DFT (r2SCAN) gives Mn at the Σ13(510)[001] symmetric tilt GB in bcc Mo (substituting for Mo, 1.32 solute atoms per nm²) (remark: the functionals differ on the solute's moment) a Mn solute magnetic moment of 2.87 Bohr magnetons.